low-density a-InGaZnO4 (ρ = 5.53 g/cm³), Ga atom (bonded to 4 O; 3.98 Å from the defect) at an O vacancy holding one H (charge -1; as H on metal; the missing O was bonded to 1 Ga and 3 Zn; nearest metals Zn at 2.0 Å, Ga at 2.2 Å, Zn at 2.5 Å, Zn at 2.5 Å and Zn at 2.7 Å) by DFT-r2SCAN (remark: such values missed their lab check; a learned potential made the glass; it may ionize in a larger cell; metals trap two of the electrons, and in HSE06 such forms are almost never as stable as charge +1) -> quadrupole interaction constant C_Q of the ⁷¹Ga nucleus 24.4 MHz, EFG tensor asymmetry 0.42